Hf3VO8 [P-4m2], at 6 GPa
functional: PBEsol
net magnetization: 0.08 Bohr magnetons per atom